Computed values

1. in-plane diffusion of S in the Σ = 7 (321)[-111] symmetric tilt grain boundary of Ir (fcc): RPBE (remark: the same calculation in r2SCAN missed its lab check) diffusion activation energy along [-111], including any defect formation 2.07 eV, diffusion activation energy along [1-45], including any defect formation 2.36 eV, activation energy difference relative to bulk diffusion, along the easiest direction -0.55 eV, lowest grain-boundary diffusion activation energy relative to bulk, including the segregation energy -2.37 eV